According to r2SCAN + transition-state theory with a kT/h prefactor, a Ge dangling bond (backed by two Ge and one O) near the interface of GeO2 on Ge(001) (0.9 Å into the Ge from interface 1, total charge 0, reaction: among the atoms of Ge-H + HCl, a step that breaks Ge-H and O-H and forms Ge-Cl and H-H) (remark: one path at one site in one model; a more direct path may be much lower; the products have a lower arrangement; not checked against measurements) has a log10 of the zero-point-corrected reverse rate per second (at 125 °C) of 10.9 and a log10 of the zero-point-corrected reverse rate per second (at 400 °C) of 11.9. According to HSE06 + transition-state theory with a kT/h prefactor, near-interface oxygen vacancy in a-Y2O3/a-SiO2 (0.7 Å into the amorphous Y2O3 from interface 1, total charge 0, reaction: the O vacancy + H2 → 2 H on its cations) (remark: one path at one site in one model; the H2 is bound to the site; not checked against measurements) has a log10 of the zero-point-corrected reverse rate per second (at 125 °C) of -3.6 and a log10 of the zero-point-corrected reverse rate per second (at 400 °C) of 3.4. According to HISS + transition-state theory with a kT/h prefactor, a near-interfacial O vacancy in the Al2O3/InP(001) heterostructure (In-terminated substrate) (0.1 Å into the amorphous Al2O3 from interface 1, the upper cation-terminated (001) face of InP against Al2O3, total charge +2, reaction: H in the O vacancy + H on a nearby anion → the vacancy + H2) (remark: one path at one site in one model; not checked against measurements) has a log10 of the zero-point-corrected reverse rate per second (at 125 °C) of 1.9 and a log10 of the zero-point-corrected reverse rate per second (at 400 °C) of 6.6. At the r2SCAN + transition-state theory with a kT/h prefactor level, model 4 of an O vacancy near the interface of SiO2 on polar 4H-SiC faces (5.1 Å into the amorphous SiO2 from interface 1, the Si face, (0001), of 4H-SiC against SiO2, total charge 0, reaction: Si-Si + a free H atom → Si• + H-Si, or a bridge of H) (remark: one path at one site in one model; may include a change elsewhere in the stack; not checked against measurements) shows a log10 of the zero-point-corrected reverse rate per second (at 125 °C) of -14.7 and a log10 of the zero-point-corrected reverse rate per second (at 400 °C) of -3.2. According to RPBE + transition-state theory with a kT/h prefactor, a regular In-O bond near the interface of Al2O3 on cation-terminated In0.5Ga0.5As(001) (0.5 Å into the amorphous Al2O3 from interface 1, the upper cation-terminated (001) face of In0.5Ga0.5As against Al2O3, total charge 0, reaction: In-O + H2O → In-OH + H-O) (remark: one path at one site in one model; the products have a lower arrangement; not checked against measurements) has a log10 of the zero-point-corrected reverse rate per second (at 125 °C) of 5.2 and a log10 of the zero-point-corrected reverse rate per second (at 400 °C) of 8.6. According to HSE06 + transition-state theory with a kT/h prefactor, a near-interface Si dangling bond backed by three O, SiO2 on Si(110) (4.3 Å into the amorphous SiO2 from interface 2, total charge 0, reaction: Si-H + HCl → Si-Cl + H2) (remark: one path at one site in one model; not checked against measurements) has a log10 of the zero-point-corrected reverse rate per second (at 125 °C) of -19.7 and a log10 of the zero-point-corrected reverse rate per second (at 400 °C) of -6.2. According to r2SCAN+rVV10 + transition-state theory with a kT/h prefactor, a Si dangling bond (backed by three O) near the interface of SiO2 on Si0.75Ge0.25(110) strained to Si (4.3 Å into the amorphous SiO2 from interface 2, total charge 0, reaction: Si-H + HF → Si-F + H2) (remark: one path at one site in one model; the products have a lower arrangement; not checked against measurements) has a log10 of the zero-point-corrected reverse rate per second (at 125 °C) of -18.2 and a log10 of the zero-point-corrected reverse rate per second (at 400 °C) of -5.3. According to HISS + transition-state theory with a kT/h prefactor, an O vacancy near the interface of amorphous SiO2 on one-layer MoS2 (4.5 Å into the amorphous SiO2 from interface 1, total charge 0, reaction: Si-Si + a free H atom → Si• + H-Si, or a bridge of H) (remark: one path at one site in one model; may include a change elsewhere in the stack; not checked against measurements) has a log10 of the zero-point-corrected reverse rate per second (at 125 °C) of 4.6 and a log10 of the zero-point-corrected reverse rate per second (at 400 °C) of 8.2. According to HISS + transition-state theory with a kT/h prefactor, an unsaturated bond on a Si atom bonded to three N atoms, close to the interface of Si3N4 on the polar faces of Al0.25Ga0.75N (5.1 Å into the amorphous Si3N4 from interface 2, the N face, (000-1), of Al0.25Ga0.75N against Si3N4, total charge 0, reaction: Si• + NH3 → Si-NH2 + H) (remark: one path at one site in one model; the bonds that change differ from those named; an end point may not be fully relaxed; not checked against measurements) has a log10 of the zero-point-corrected reverse rate per second (at 125 °C) of 7.4 and a log10 of the zero-point-corrected reverse rate per second (at 400 °C) of 9.9. According to HISS + transition-state theory with a kT/h prefactor, a Si dangling bond (backed by two Si and one O) near the interface of HfO2/SiO2 on Si(001) (model 2) (0.5 Å into the Si from interface 1, the upper (001) face of Si against SiO2, total charge -1, reaction: Si-H + H in a bond of the channel → bare Si + H2) (remark: one path at one site in one model; the bonds that change differ from those named; an end point may not be fully relaxed; the products have a lower arrangement; the same calculation in HSE06 missed its lab check) has a log10 of the zero-point-corrected reverse rate per second (at 125 °C) of -1.1 and a log10 of the zero-point-corrected reverse rate per second (at 400 °C) of 4.8. At the HSE06 + transition-state theory with a kT/h prefactor level, V_N near the Al0.25Ga0.75N/GaN(0001) interface, with the Al0.25Ga0.75N pseudomorphic (1.6 Å into the GaN from interface 1, the Ga face, (0001), of GaN against Al0.25Ga0.75N, total charge +1, reaction: the N vacancy + H2 → 2 H on its cations) (remark: one path at one site in one model; not checked against measurements) shows a log10 of the zero-point-corrected reverse rate per second (at 125 °C) of -11.7 and a log10 of the zero-point-corrected reverse rate per second (at 400 °C) of -1.4. According to r2SCAN + transition-state theory with a kT/h prefactor, a normal Al-O bond in the near-interface region of Al2O3 on Si(001) (1.8 Å into the amorphous Al2O3 from interface 1, the upper (001) face of Si against Al2O3, total charge 0, reaction: Al-O + H2O → Al-OH + H-O) (remark: one path at one site in one model; an end point may not be fully relaxed; more than one step, with one saddle converged; not checked against measurements) has a log10 of the zero-point-corrected reverse rate per second (at 125 °C) of 1.7 and a log10 of the zero-point-corrected reverse rate per second (at 400 °C) of 6.5. According to HISS + transition-state theory with a kT/h prefactor, an O vacancy near the interface of amorphous SiO2 on β-Ga2O3(-201) (5.1 Å into the amorphous SiO2 from interface 1, total charge +1, reaction: Si-H-Si → Si-Si + H on a nearby anion) (remark: one path at one site in one model; the products have a lower arrangement; not checked against measurements) has a log10 of the zero-point-corrected reverse rate per second (at 125 °C) of -9.1 and a log10 of the zero-point-corrected reverse rate per second (at 400 °C) of 0.1.